DFT results

A15 Ta3Au [Pm-3n], +1.2% uniaxial strain along [110]; DFT (r2SCAN); computed band gap 0.00 eV [experiment: unstrained Ta3Au (A15, Pm-3n): band gap = 0 eV (a metal, no gap)]
Sr3Zn6Sn3PbGe2 [Fmm2]; DFT (LDA); density of states within about 0.4 eV of the Fermi level 0.287 states/eV per atom
Ge2H12B2N2 [P21/c]; optB88-vdW; mean electron mass 0.77 electron masses
CFN [Imm2], pressure: 3 GPa; B1WC; computed smallest direct gap 7.479 eV